tetragonal Ir3Ni [P4/mmm], neutral vacancy on the Ir sublattice (next to 12 Ir), 32-atom cell, Ir-rich
functional: r2SCAN meta-GGA
formation energy: 1.89 eV

monoclinic RbLiCdS2 [C2/m], neutral vacancy on the Li sublattice, 30-atom cell, from the pure elements
functional: PET-OMAD-S (machine-learned potential)
formation energy: 2.75 eV

orthorhombic ordered WS0.5Se1.5 [Imm2], neutral Li at an interstitial site, 24-atom cell, from the pure elements
functional: vdW-DF
remark: doubtful: it includes the strain energy of another functional's geometry
formation energy: -0.01 eV

trigonal PdNiAuIn2 [P3m1], neutral Au-on-Ni antisite defect (next to 1 Au, 7 In and 3 Ni), 30-atom cell, from the pure elements
functional: r2SCAN meta-GGA
formation energy: -0.21 eV